Calculated properties

## rhombohedral Ti<sub>4</sub>CN<sub>3</sub> (R-3m, no. 166)
r²SCAN results
r2SCAN pairing gap variation over the Fermi surface, with spin-orbit correction if any: 44 %
defect-free London length λ<sub>L</sub> calculated with r2SCAN, including the spin-orbit correction if any: 39 nm
ξ<sub>clean</sub> (r²SCAN, incl. spin-orbit coupling correction, if any): 94 nm
λ⟨ω²⟩ (r2SCAN, with any SOC correction): 1184 meV²
logarithmic average phonon frequency ω<sub>log</sub> in r2SCAN, including any spin-orbit correction: 36.3 meV

## hexagonal Li<sub>4</sub>Pd<sub>3</sub>Pt (P-6m2, no. 187)
r²SCAN results
modulus of rigidity (G): 40 GPa
modulus of elasticity: 106 GPa

## cubic cesium tin(IV) iodide (Cs<sub>2</sub>SnI<sub>6</sub>) (Fm-3m, no. 225), carriers: holes
HSE06 results
smallest HSE06-calculated vertical energy distance from the hole band to the next band near the VB edge: 0.00 eV

## α-TeO2 (P41212)
r²SCAN results
calculated density: 5.86 g/cm³
decomposition energy ΔE<sub>d</sub> (compound minus competing phases): -63 meV per atom
crystal binding energy relative to isolated atoms: 3.71 eV atom⁻¹
lab value: density 5.9 g/cm³ (paratellurite, single crystal, 293 K), cohesive energy 241.8 kcal/mol